Simulation summary

Crystal; Case; Theory; Remark; Result
interstitial hydrogen in amorphous indium tungsten oxide (In:W = 5:1); S5 (165-atom structural model); DFT-r2SCAN; "a learned potential made the glass; the activation energy is too high, to judge by measurements on In-Ga-Zn oxides"; long-range diffusion barrier relative to the most stable site, q = +1 1.04 eV
oxygen vacancy in amorphous In–Ga–Zn–O (In:Ga:Zn = 10:1:1); S1 (177-atom structural model); DFT-r2SCAN; "a learned potential made the glass; not checked against measurements; a lower path may be missing"; long-range diffusion barrier relative to the most stable site, q = +2 1.66 eV